| compound | symmetry | method | total magnetic moment per atom [μ_B/atom] |
|---|---|---|---|
| Hf3Sc4Zr2 | P3m1, No. 156 | r2SCAN | 0.0 |
| F6InNa2V | P1, No. 1 | r2SCAN+U | 0.2 |
| CuGd2Mg3Rh2Y | Amm2, No. 38 | r2SCAN | 1.7 |
| Li2CuP4O12 | P-1 | r2SCAN | 0.1 |
| Cs2KSb2 | C2/c, No. 15 | r2SCAN+rVV10 | 0.2 |
| K3P2PuS8 | P21/c, No. 14 | r2SCAN+rVV10 | 0.0 |
| AuIr3Y4 | P4/mmm, No. 123 | r2SCAN | 0.1 |
| AlMoO6Sr2 | I4/mmm, No. 139 | r2SCAN+U | 0.0 |